Calculated properties

We ran HSE06@PBE on trigonal AgInAsCl [P3m1] ((0001) biaxial strain, ε = +1%) and found that its calculated smallest direct gap is 0.992 eV.

When orthorhombic Li$_2$NiTa$_2$O$_7$ [Cmcm] is calculated with PBE+U, the magnetic moment is 0.0 μB/atom.